Computed values

crystal  space group  system  functional  remark  E_vac − E_CBM [eV]  measured
(10-10) KAgBr2 surface  P-3m1, trigonal  3.7 Å film  PBE+D3  -  3.01  -
(11-20) Mg3SSeTe surface  P3m1, trigonal  10.6 Å film  r²SCAN  -  3.07  -
(110) SiO2 surface  I-4, tetragonal  18.8 Å film  PBE0@PBE  -  3.48  SiO2 (amorphous): electron affinity 0.9 eV (300 K, approximate)
alpha-MgH2  P42/mnm  (001) surface, 12.0 Å film  r²SCAN  -  1.73  -
(10-10) MgZnSe2 surface  P6_3mc, hexagonal  10.8 Å film  GGA-PBE  -  4.02  -
AgInTe2  R3m  (11-20) surface, 4.4 Å film  revPBE  -  3.62  -
C  -  substitutional arsenic impurity in a sheet, 1 in 32  GGA-PBE  doubtful  4.21  -
(10-10) BaCP2 surface  R-3m, rhombohedral  7.5 Å film  HSE06@PBE  -  3.16  -
CsAuO  Cmcm  (100) surface, 5.8 Å film  HSE06@PBE  -  1.06  -
(11-20) Be2YN2Br surface  P-6m2, hexagonal  7.8 Å film  GGA-PBE  doubtful: the cells may differ in a second way, such as a distortion that only some of them made, so their differences needn't come from the stated change  2.86  -
AlIn2Se2S  -  isolated sheet  HSE06@PBE  doubtful  3.72  -
Sn2SSe  P2_1/m, monoclinic  isolated sheet, 1 layer  PBE+rVV10L  -  3.46  -
PtSSe  P2_1/m, monoclinic  isolated sheet, 1 layer  PBE+D3(BJ)  -  4.39  -
(11-20) InGaPAs surface  R3m, rhombohedral  8.3 Å film  SCAN  -  3.93  -
GaTe  -  Sb substituting for Te in a sheet, 1 in 18  r²SCAN  -  5.24  -
(11-20) MgO2 surface  R-3m, rhombohedral  4.8 Å film  GGA-PBEsol  -  2.23  -
LiCl  -  (10-10) surface slab, about 14 Å thick  HSE06@PBE  -  1.48  -
CuPt-ordered InAlP2  R3m  (11-20) surface, 16.2 Å film  HSE  -  3.89  -
(11-20) GeSiCSn surface  P3m1, trigonal  7.5 Å film  PW91  -  4.43  -
(010) GeSiO4 surface  Cmmm, orthorhombic  15.3 Å film  HSE06@PBE  -  4.87  -
Sn2PtS4Se2  -  phosphorus on the selenium site in a sheet, 1 in 6  RPBE  -  5.60  -
(11-20) MnZnS2 surface  P3m1, trigonal  5.8 Å film  GGA-PBEsol  not the ground state  4.61  -
(11-20) hexagonal ZnS surface  -  7.6 Å film  PBE+D3  -  3.42  ZnS (cubic, F-43m): electron affinity 3.9 eV (298 K)
ZnCl2  R-3m, rhombohedral  isolated sheet, 2 layers  rev-vdW-DF2  -  3.70  -